Simulation summary

hexagonal lanthana, (Zr_La + O_i) complex, charge +2, at a 6-fold site of O, C1 symmetry, local vibrational mode: the only one found about its light atoms, mainly a stretch of O-O by DFT-r2SCAN -> fraction of the mode's kinetic energy on one O atom 1.37 Å from the defect O atom 0.51, kinetic energy distribution (KED) fraction for the O atom in the defect 0.48, polar angle θ of the displacement relative to c (defect O) 80 deg
clean Si(100)-p(2×2) (buckled dimers) + 13.5 F/nm², one impact of a neutral 25 eV Ne atom, normal incidence, aimed 0.1 Å from the highest Si atom, on a line passing 1.30 Å from an F 0.8 Å above the top and 1.50 Å from an F 0.6 Å above the top, slab at 0 K by r²SCAN molecular dynamics (remark: one trajectory, not a mean) -> total kinetic energy of the atoms remaining at the end of the 275 fs trajectory 7.40 eV, rise in the system's potential energy when the run ends at 275 fs 9.21 eV, energy extracted by the damping forces emulating the rest of the solid over the whole 275 fs run 3.09 eV
the reaction HCOOH* → COOH* + H* on Ru(0001) precovered with 9.8 O per nm², 1.02 nm² cell by rev-vdW-DF2 (remark: the barrier may be too high, as the path starts above the reactants' lowest state) -> C–H distance in the transition state, breaking bond 1.21 Å, TS imaginary mode frequency with a frozen slab (absolute value) 35 cm-1, q_ads(TS), net Bader charge -0.14 e, E_ZPE(TS) − E_ZPE(IS) -0.08 eV
gas-phase oxidative addition of SiH2Cl2 to IrCl3 to form IrH(SiHCl2)Cl3 by ωB97M-V//ωB97X-D3(BJ) (remark: this method missed its lab check on activation energies; strong spin-orbit coupling is left out) -> enthalpy of the transition state at 298 K relative to the separated reactants for step 2 of 2 on the triplet pathway -62.9 kJ mol⁻¹
cubic diamond (carbon), S_C center, charge +1, spin 1/2, about C3v symmetry, nucleus: S with 4 C at 1.69 to 1.82 Å, part of the defect and with the most spin by DFT-HSE06 (remark: the isotropic part lacks core polarization) -> smallest-magnitude principal component of A(³³S) 28.8 MHz, ³³S principal hyperfine coupling constant of intermediate magnitude 28.8 MHz, largest-magnitude principal component of A(³³S) 131 MHz
β-ZrF4(100) with one added ZrF4 unit, reaction ZrBr3* + F* → ZrFBr3(g) at the added Zr atom (originally bonded to 6 F), A = 1.54 nm² per surface cell by ωB97M-V//r²SCAN+rVV10 (remark: not checked against measurements; a state may be metastable) -> energy change on desorption of the etch product 1.82 eV
ordered Hf0.5Zr0.5O2 in Pc, monoclinic, Ag_Hf center, total magnetic moment 1 μB for q = -2 and 0 μB for q = -3 by DFT-r2SCAN (remark: the host also self-traps holes; such energies were too low in their lab check) -> vertical optical emission energy, defect to valence band, charge -3 before capture 1.33 eV, vertical valence-band-to-defect transition energy, initial charge -2 3.16 eV
tellurobismuthite (bismuth(III) telluride), W_i center by r²SCAN+rVV10 with HSE06 band edges (remark: a lower state may be missing; this method missed its lab check on levels) -> zero-phonon line for hole capture in charge state 0 0.65 eV, lattice relaxation energy for hole capture by the 0 charge state 0.51 eV
the aqueous reaction SiF2(NHSiH3)2 + H2O2 → SiH3(NH2) + SiF2(OOH)(NHSiH3), undissociated molecules at 1 mol/L in pure water, no explicit solvent by ωB97M-V/C-PCM//B3LYP-D4 (remark: checked against only a few measurements) -> change in Gibbs energy on reaction at 25 °C -6.5 kJ mol⁻¹
perovskite BaZrO3 with 1 substitutional Al_Zr and 1 interstitial H in 8 formula units, lowest-energy config. found, stress = 0, SG P1, pseudocubic a ≤ b ≤ c, single domain, 0 K, const. strain by DFT-PBEsol (remark: the same calculation in r2SCAN+rVV10 missed its lab check; a very soft mode makes the permittivity uncertain along one axis; functionals disagree on whether it's polar; the cell is polar, so this may be a frozen ferroelectric's response) -> static relative permittivity εr (lowest principal value) 45.1, middle eigenvalue of the static dielectric tensor 46.8, maximum principal static relative permittivity 53.6
Ir(acac)(CO)2 adsorbed on Ir(111) precovered with 3.7 NH per nm², 1.61 nm² cell, acac: acetylacetonate by r²SCAN+rVV10//rev-vdW-DF2 (remark: the same calculation in rev-vdW-DF2 missed its lab check on clean surfaces; the layer has a lower arrangement that the search missed; the search may have missed a lower arrangement of the layer) -> change in adsorption energy relative to the clean surface (positive = weaker binding) 0.38 eV
Zr_1 on W(110) by transition-state theory on RPBE with r²SCAN+rVV10's prefactor (remark: the same calculation in r2SCAN+rVV10 missed its lab check on barriers) -> adatom hop rate per path along the easy diffusion direction at 25 °C 130000 s⁻¹, adatom hop rate per path along the easy diffusion direction at 100 °C 3.6e+06 s⁻¹, adatom hop rate per path along the easy diffusion direction at 250 °C 1.6e+08 s⁻¹, adatom hop rate per path along the easy diffusion direction at 400 °C 1.3e+09 s⁻¹
W interface diffusion at the Mo(110) ∥ TaN(0001) CSL interface (WC-type TaN, Ta termination), 15:14 heterointerface supercell, azimuthal angle 0.4°, misfit strain of 1.4% and -0.7% accommodated in TaN by DFT-r2SCAN (remark: this method missed its lab check; an idealized interface) -> migration energy of the W–vacancy pair on Mo sites along [-111] 1.90 eV, migration energy of the W–vacancy pair on Mo sites along [1-12] 1.51 eV
3C-silicon carbide in F-43m, cubic, Mg_Si center, 3C polytype, charge +1, spin 3/2, about Td symmetry, nucleus: C with 4 Si at 1.88 to 1.89 Å, 5.97 Å from the atom with the most spin, mean of 12 alike by DFT-HSE06 -> ¹³C Fermi contact term a 0.50 MHz, dipolar part of the ¹³C hyperfine interaction, (A∥ − A_iso)/2 0.41 MHz, N↑ − N↓ in the atom's Voronoi cell 0.010 electrons, net p-electron spin within the atom's projector augmented-wave sphere 0.006 electrons
bare Rh(100) following bromine adsorption, 10.5 × 10¹⁴ cm⁻² Br added, removal of one surface atom as RhBr4(g), A = 1.15 nm² per surface cell by RPBE//r²SCAN+rVV10 (remark: not checked against measurements; a rebuilt layer, which a real surface needn't reach; an upper bound; its electronic state is in doubt; r2SCAN+rVV10's magnetism here may be an artefact) -> E_removal (easiest site found, any ligands from the surface) -0.15 eV
Al6Re in Cmcm, orthorhombic, (C_i + V_Al) complex, Al vacancy at the 8f site by r²SCAN + defect scattering theory (remark: not checked against measurements; only the initial slope, as a whole at.% may add far less) -> direction-averaged residual resistivity per atomic percent in the dilute limit 113 μΩ cm per at.%, dρ_0,a/dc (c → 0) 186 μΩ cm per at.%, b-axis residual resistivity per atomic percent in the dilute limit 77.5 μΩ cm per at.%, specific residual resistivity along the c axis (dilute limit) 75.9 μΩ cm per at.%
hydroxylated α-Al2O3(0001) slab bearing 15.3 bridging OH per square nanometer of surface, band of the O-H stretch of OH bonded to two Al (one mode per cell) at the reacting site after the step O-SiMe3* + Al2Me6 → O-Al2Me5* + SiMe4 (earlier: SiMe3(NMe2) binds at O-H and loses NMe2 as HNMe2), A_cell = 1.4 nm² by DFT-PBEsol (remark: not checked against measurements; the product may have lower forms) -> IR intensity per cell with the field normal to the surface 9.1 km/mol
cubic Y2O3 in Ia-3, vacancy of Y, on the Y site with 6 O neighbours at a mean 2.28 Å, net spin 0 μB at charge -1 and 1 μB at charge -2, in a metastable form at charge -2 by DFT-r2SCAN (remark: one charge is never the lowest (negative U); one vibration describes it poorly; such values missed their lab check) -> 1D effective phonon energy ħΩ, charge -1, -1/-2 CCD 104 meV, 1D effective phonon energy ħΩ, charge -2, -1/-2 CCD 37 meV
amorphous-phase Ga2O3, Ga atom (with a share of the trapped electrons; neighbours O at 1.93, 1.96, 1.98 and 1.98 Å; nearest metal Ga at 2.53 Å; 1.55 Å from the defect) at an O vacancy (charge 0; the missing O was bonded to 3 Ga; nearest metals Ga at 1.4 Å, Ga at 1.5 Å, Ga at 2.3 Å, Ga at 3.3 Å and Ga at 3.3 Å) by HSE06 on r²SCAN geometries (remark: such values missed their lab check; a learned potential made the glass) -> ⁷¹Ga quadrupolar coupling constant C_Q 7.5 MHz, quadrupolar asymmetry parameter ηQ 0.25
BAs in F-43m, N on As's site at the As core of the 30° Shockley partial, Burgers vector 1/6⟨112⟩, line along ⟨110⟩, glide plane (111), core structure: glide set, with its core atoms paired along the line, one defect per 13.5 Å of line by DFT-r2SCAN (remark: this method missed its lab check in Si; includes the potential of a charged line, which depends on the cell) -> dislocation binding energy for a Fermi level 0.11 eV above the valence band maximum, positive if attractive 1.04 eV, dislocation binding energy for a Fermi level 0.7 eV above the valence band maximum, positive if attractive 2.22 eV
baddeleyite (zirconium dioxide), Tc_Zr center, charge +2, spin 1/2, about C1 symmetry, nucleus: O with 1 Tc at 1.97 Å and 3 Zr at 2.23 to 2.38 Å, 1.97 Å from the atom with the most spin by DD-PBE0 on HSE06 geometries -> Fermi contact hyperfine coupling a_iso of ¹⁷O -0.86 MHz, anisotropic ¹⁷O hyperfine coupling constant b (A∥ = a + 2b) -6.56 MHz, ¹⁷O quadrupole coupling constant -4.94 MHz, N↑ − N↓ in the atom's Voronoi cell 0.025 electrons
TDMAHf adsorbed on clean TaC(100), intact molecule, surface coverage 0.78 nm^-2 by rev-vdW-DF2 -> min. d(Hf–C), adsorbate Hf to surface C 2.37 Å
zinc blende gallium(III) phosphide, (O_P + V_Ga) complex, defect charge -2, point group C3v by PBEsol at r²SCAN's lattice (remark: the cell may be too small) -> average distance between the defect O and its 3 neighbouring Ga atoms in a supercell of 64 lattice sites sampled at a single k-point 2.001 Å
O vacancy with 2 N in place of 2 O beside it near the interface of amorphous SiO2 on amorphous InGaZnO4, z = 0.8 Å into amorphous InGaZnO4, with z = 0 at interface 1 by DFT-HSE06 (remark: one site in one model; one charge is only metastable; involves a charge at which two N have bonded as N2 or its anion; includes a wider rearrangement of the stack; an unsure charge correction; this method missed its lab check) -> defect level (+5/+4) above EV of a-InGaZnO4 2.85 eV
β-Si3N4(0001) with NH2 and NH coverages of 6.0 and 6.0 nm⁻², band of the antisymmetric Si-N stretch of NH bonded to two Si (one mode per cell) at the reacting site after the step N-H* + Si(nPr)(OMe)3 → N-Si(nPr)(OMe)2* + MeOH, A_cell = 1.5 nm² by r²SCAN+rVV10 (remark: the product may have lower forms) -> average bond length for the stretching mode 1.713 Å, Cartesian interatomic force constant along the bond 20.2 eV/Å², assigned motion's contribution to the vibrational band 79 %
pristine Ag(111), ordered monolayer of the carboxylic acid C3H6O2 (R-COOH → RCOO* + ½ H2, R = ethyl), Γ = 4.63 molecules nm⁻², 1/cell by rev-vdW-DF2 -> number of adsorbate–surface bonds averaged over the molecules 2 per molecule, mean bonding distance between oxygen in the molecule and silver in the surface 2.21 Å
θ-TaN(0001), with a full layer of NH in the places of the next N, C atom (in C6H18HfN3; bonded to 3 H and N; one of 6 alike) of the adsorbed product of the step N-H* + Hf(NMe2)4 → N-Hf(NMe2)3* + HNMe2, adsorbed at a surface density of 1.12 × 10¹⁴ per cm² by r²SCAN on r²SCAN+rVV10 geometries (remark: an idealized termination; the program warned about the relaxation's electronic state; the product may have lower forms; the hole is probably overscreened in this small cell) -> C Bader charge (core-hole state, incl. hole charge) -0.76 e, Bader electrons gained by the adsorbate upon core-hole creation (overestimates the charge transfer) 0.38
amorphous oxide with a metal composition of In:Ga:Zn = 1:1:2, H atom (neighbours Zn at 1.61 Å (which has 3 O), Ga at 1.72 Å (4 O); nearest O at 2.29 and 2.53 Å) at an O vacancy holding one H (charge -1; as H on metal; the missing O was bonded to 1 In, 1 Ga and 2 Zn; nearest metals In at 1.6 Å, Ga at 1.6 Å, Zn at 2.5 Å, Ga at 2.9 Å and Zn at 2.9 Å) by LAK on r²SCAN geometries (remark: such values missed their lab check, which had only other elements; a learned potential made the glass; metals trap two of the electrons, and in HSE06 such forms are almost never as stable as charge +1) -> ²H quadrupole coupling constant C_Q 0.068 MHz, quadrupolar asymmetry parameter ηQ 0.63
rutile stannic oxide in P42/mnm, tetragonal, (In_Sn + Sb_Sn) complex, lowest-energy structure taken separately for each charge by DFT-HSE06 (remark: the supercell may bias an open shell's anisotropy; not checked against measurements) -> lowest principal value of the defect elastic dipole, q = +1, Fermi energy at the valence-band maximum (expansion positive) -2.3 eV, intermediate principal value of the force dipole tensor (elastic dipole, positive for dilation of the crystal) in the +1 charge state, EF at the valence band top 4.1 eV, P1 in the +1 charge state for EF = Ev (elastic dipole principal values ordered P1 ≥ P2 ≥ P3, positive for dilatation of the crystal) 8.0 eV
B-Ta2O5 in C2/c, As on O's site, on the 8f site with 2 Ta neighbours at a mean 1.92 Å, in the growth that favours it most, with chemical potentials relative to the elements of 0 eV for As and -3.69 eV for O by r²SCAN with HSE06 band edges (remark: an unsure finite-size correction; not checked against measurements) -> formation energy in the +7 charge state with the Fermi level at the valence band maximum -15.96 eV, E_form (EF at midgap) -0.35 eV
non-crystalline Ga-Zn oxide of metal composition Ga:Zn = 1:5, O atom (neighbours Ga at 1.87 Å (which has 4 O), Zn at 1.99 Å (4 O), Zn at 2.05 Å (5 O), Zn at 2.06 Å (4 O)), melt-quench model no. 5, without defects, 1 eV smearing, energy calibration from the experimental ZnO peak position by r²SCAN with a full core hole (remark: not checked against measurements; a learned potential made the glass) -> O K-edge absorption cross section at the 1st of 3 peaks 1.19 Mb, O K-edge XAS intensity at the top of peak 2 of 3 (as a cross section) 0.97 Mb, photoabsorption cross-section σ at the 3rd of 3 O K-edge peaks 0.49 Mb
non-crystalline In-Zn oxide of metal composition In:Zn = 5:1, In atom (with a share of the trapped electrons; neighbours O at 2.06, 2.22, 2.23 and 2.37 Å; nearest metal In at 2.93 Å; 1.95 Å from the defect) at an O vacancy holding one H (charge -1; as H on metal; the missing O was bonded to 3 In; nearest metals In at 1.7 Å, In at 1.9 Å, In at 2.3 Å, Zn at 3.0 Å and In at 3.8 Å) by HSE06 ΔSCF on r²SCAN geometries (remark: not checked against measurements; a learned potential made the glass; it may ionize in a larger cell; metals trap two of the electrons, and in HSE06 such forms are almost never as stable as charge +1; without the cell's charged background, about 0.2 eV higher per unit of positive charge) -> In 3d binding energy relative to the average for indium in the defect-free film -0.50 eV